Crystal & Method & Remark & Result \\
\hline
amorphous Si53Al19Mg18Ca10 oxynitride with 18% N & r²SCAN with HSE06's shift & a learned potential made the glass & computed Tauc gap 5.38 eV; refractive index at 633 nm 1.673 \\
amorphous GeSbTeS (atomic ratio Ge:Sb:Te:S = 21:13:26:40) & r²SCAN & a learned potential made the glass & static dielectric constant 17.1 \\